## clean C54 TiSi2(001) surface, Ru atom (bonded to 4 C, and to 2 Si and 2 Ti of the surface) of intact adsorbed RuCp2, surface concentration Γ = 0.64 nm⁻²
r2SCAN+rVV10 results
remark: the thin slab distorts; the surface is metastable, as it has a lower form; partly dissociated, with a bond stretched by over 18%; a bond of the surface opens
height above the adsorbate-free surface's top heavy atom: 1.7 Å

## monolayer AlGaS2Se in the α-In2Se3 structure (bottom to top: S-Al-Se-Ga-S), centred-middle-anion AbCaB stacking, both metals sixfold, relaxed cell, referenced to the polar form with its fourfold metal below
GGA-PBEsol results
remark: not checked against measurements
energy relative to the polar form: -154.48 meV per 5-atom cell

## Ir(CH2CHCH2)(CO)3* → Ir(CH2CHCH2)(CO)2* + CO* on Ir(211) precovered with 7.7 O atoms/nm², slab area 1.82 × 10⁻¹⁴ cm² per cell
rev-vdW-DF2 results
Ir-C distance in the transition state (breaking bond): 2.28 Å
magnitude of the transition state's imaginary frequency (rigid slab): 73 cm-1
net Bader charge on the adsorbate in the transition state: -0.15 e
zero-point correction to the forward barrier: -0.05 eV

## sulfur vacancy with an added hydrogen atom near the interface of amorphous HfO2 deposited on monolayer MoS2, 1.5 Å from interface 1, on the MoS2 monolayer side
HSE06+D3(BJ) results
remark: one site in one model; the passivant doesn't stay bonded at the defect; its depth differs with its charge
net spin moment (charge state -1): 2 μB
length of the H atom's shortest bond, to O (charge state -1): 0.973 Å
intrinsic atomic orbital (IAO) charge of the H atom (charge state -1): 0.35 e
largest Hirshfeld spin of one atom, on Mo (charge state -1): 0.67 μB

## hydroxyl-covered m-HfO2(-111) with terminal OH at 2.3/nm², bridging OH at 2.3/nm² and H2O at 2.3/nm², surface O atom (bonded to H and Hf, and to Al of the adsorbate; 0.2 Å below the adsorbate-free surface's top heavy atom) beside the adsorbed product of the step O-H* + AlMe3 → O-AlMe2* + CH4, surface concentration Γ = 0.76 nm⁻²
r2SCAN ΔSCF on r2SCAN+rVV10 geometries results
remark: its lab check passed, but had no case like this; the product may have lower forms
core-level O 1s binding energy (from the vacuum level of the adsorbate-free surface, calibrated to one measured line): 536.97 eV
core-level O 1s binding-energy shift (relative to the substrate's own line): 2.23 eV
initial-state part of the O 1s shift (relative to the substrate's own line): 0.97 eV
final-state (screening) part of the O 1s shift (relative to the substrate's own line): 1.26 eV

## clean (111)A surface of InP with 2×2 reconstruction, reaction Ga(C2H5)3(g) → Ga(C2H5)2* + C2H5* (dissociative adsorption; Ga(C2H5)2 goes to the P atom and C2H5 to the In atom) at two bonded surface atoms (bare In and bare P), slab model with a 1.80 nm² lateral cell
r2SCAN+rVV10 results
remark: not checked against measurements
adsorption energy before reaction (negative if bound): -1.01 eV
reaction energy (from the separated reactants to the product): -1.63 eV

## near-interface H interstitial in SiO2/Si(001), d = 0.4 Å from interface 1 into a-SiO2, bonding: 1 O (q = +1), 1 Si (q = -1)
TASK results
remark: one site in one model; a metastable level in HSE06; its rebonding leaves an atom further out short of a bond; the same calculation in HSE06 missed its lab check
transition level above valence band of Si (+1/0): 0.50 eV
transition level above valence band of Si (0/-1): 0.58 eV

## single Rh adatom on the Ag(111) surface
r2SCAN+rVV10 results
remark: this method missed its lab check on barriers
hopping diffusion barrier in the easiest direction: 0.042 eV